Al substituting for B (Al_B) (next to 3 N) in B5N4As (Imm2) (1 out of 25) was studied in GFN1-xTB (tight binding) (remark: doubtful: the cell isn't fully relaxed), where its average DOS within approximately ±0.4 eV of the Fermi level equals 0.000 states/eV per atom. Sr2TaNbO6 (Fm-3m) was studied in LDA, where its average DOS within approximately ±0.4 eV of the Fermi level equals 0.247 states/eV per atom.